Within MACE-MPA-0 (machine-learned potential), Cd4Se3O (Cm) is found to have a mean atomic volume of 26 Å³/atom.

Within r²SCAN+D3(BJ)-ATM, SrCaAl4O8 (F-43m) is found to have an electron band mass of 0.37 mₑ.

Within evGW0@r²SCAN, SrTiF₅ (C2/c) (pressure: 6 GPa) is found to have a calculated band gap E_g of 4.7 eV.

Pb₄SiGe₃ (P3m1) ((10-10) in-plane biaxial strain of -2.25%) was studied in PBEsol, where its mean density of states in a window of roughly ±0.2 eV centred on E_F equals 0.182 states/eV per atom, its E_strain equals 8.430 meV/atom and its avg. in-plane stress (+ = tension) equals -1.948 GPa.